At the HSE06 on r²SCAN geometries level, an O atom (bonded to 1 In, 1 Ga and 1 Zn; to 1 In and 2 Ga without the defect; 3.88 Å from the defect) at interstitial H (charge +1; as a hydroxyl; nearest metals Ga at 2.4 Å, Ga at 2.5 Å, Zn at 2.9 Å, Zn at 3.1 Å and Ga at 3.2 Å) in low-density a-InGaZnO₄ model with ρ = 5.24 g·cm⁻³ (remark: such values missed their lab check; a learned potential made the glass) shows a NQCC C_Q for ¹⁷O of 3.36 MHz.